Calculated properties

An indium atom occupying a tin lattice site (site 1 of 2) in PtSn₂TiSe₈ in P3m1, #156 (1 in 6) was studied in r2SCAN+rVV10, where its ΔE_sub equals 0.18 eV.
Within LDA, a silicon atom occupying an antimony lattice site in GaRbSbH in P3m1, #156 (1 in 9) (remark: doubtful: it includes the strain energy of another functional's geometry) is found to have a ΔE_sub of 1.65 eV.
Within PBEsol, N substituting for O (site 2 of 3) in RbSO2H in C2/m (1 in 16) is found to have a ΔE_sub of 4.90 eV.
Within MACE-MPA-0+D3(BJ) (machine-learned potential), a bromine atom occupying a tellurium lattice site in ZnSb₂Te in R3m, #160 (1 in 7) is found to have a ΔE_sub of -0.94 eV.
Within r2SCAN+SOC, an aluminum atom occupying an indium lattice site in InAuHf in P-6m2, #187 (1 in 12) (remark: doubtful: it includes the strain energy of another functional's geometry) is found to have a ΔE_sub of -0.72 eV.
Within SevenNet-l3i5 (machine-learned potential), a vanadium atom occupying a tantalum lattice site in TaTi₅ in P-62m, #189 (1 in 6) is found to have a ΔE_sub of -0.11 eV.
A tin atom occupying an aluminum lattice site (site 3 of 3) in Al₅Sc₄Ba in P4/mmm, #123 (1 in 20) was studied in SevenNet-0 (machine-learned potential), where its ΔE_sub equals -0.44 eV.
Within N12, a molybdenum atom occupying a niobium lattice site in Zn₂Pd₃Nb in P4/mmm, #123 (1 in 4) (remark: doubtful: it includes the strain energy of another functional's geometry) is found to have a ΔE_sub of 0.69 eV.
Within AM05, a tin atom occupying an indium lattice site (site 1 of 5) in GaIn₅As₄Sb₂ in Pmm2, #25 (1 in 10) (remark: doubtful: it includes the strain energy of another functional's geometry) is found to have a ΔE_sub of 0.63 eV.
Within HSE06, a tungsten atom occupying a chromium lattice site in Al₂GaCr in I4/mmm, #139 (1 in 8) is found to have a ΔE_sub of 0.20 eV.
Within HSE06, an yttrium atom occupying a scandium lattice site in Sc₂MgSi₂ in P4/mbm, #127 (1 in 12) is found to have a ΔE_sub of -0.05 eV.
Within HSE06, a palladium atom occupying an aluminum lattice site (next to 9 Al and 3 Mn) in γ2-Al₈Mn₅ (1 in 16) is found to have a ΔE_sub of -2.25 eV.
I substituting for At in GeBrAt in P3m1 (1 in 9) was studied in r2SCAN+rVV10, where its ΔE_sub equals -0.25 eV.
A barium atom occupying a cesium lattice site in CaCs₂F₄ in I4/mmm, #139 (1 in 10) was studied in PET-OMAD-S (machine-learned potential), where its ΔE_sub equals -1.29 eV.
Within r²SCAN, Rh substituting for Co in TiCo4Pt in F-43m (1 in 16) (remark: doubtful) is found to have a ΔE_sub of 0.13 eV.
Ag substituting for Cu (site 1 of 3) in Zr2NiCu3Si4 in P-4m2 (1 in 12) was studied in MACE-MPA-0 (machine-learned potential), where its ΔE_sub equals 1.10 eV.
Within HSE06, a titanium atom occupying a zirconium lattice site in Zr₂Si in I4/mcm, #140 (1 in 16) is found to have a ΔE_sub of 0.48 eV.
Within r2SCAN+D3(BJ), a chlorine atom occupying a sulfur lattice site (site 3 of 6) in Sn₃TiS₆Te₂ in P3m1, #156 (1 in 24) is found to have a ΔE_sub of -0.03 eV.
A cadmium atom occupying an indium lattice site (site 8 of 8) in In₈As₅Sb₃ in Pm, #6 (1 in 16) was studied in r2SCAN+rVV10 (remark: doubtful: it includes the strain energy of another functional's geometry), where its ΔE_sub equals 0.75 eV.
A zinc atom occupying a gallium lattice site (6-fold site) in AlGa₈Ni₆ in R-3, #148 (1 in 16) was studied in SevenNet-0 (machine-learned potential), where its ΔE_sub equals 0.27 eV.
Within r²SCAN, Si substituting for Ga in LaPt4CuGa2 in R-3m (1 in 8) is found to have a ΔE_sub of -0.13 eV.
Within MACE-MPA-0 (machine-learned potential), Zn substituting for Pd (site 2 of 4) in Pd9AgBi2 in P4/mmm (1 in 18) is found to have a ΔE_sub of -0.30 eV.
A zinc atom occupying an indium lattice site in BiInO₄ in P2/c, #13 (1 in 4) was studied in LDA (remark: doubtful: it includes the strain energy of another functional's geometry), where its ΔE_sub equals 2.73 eV.
Within r2SCAN+D3(BJ)-ATM, a phosphorus atom occupying a sulfur lattice site (site 5 of 7) in Mo₂W₃S₇Se₃ in Cm, #8 (1 in 14) is found to have a ΔE_sub of 1.91 eV.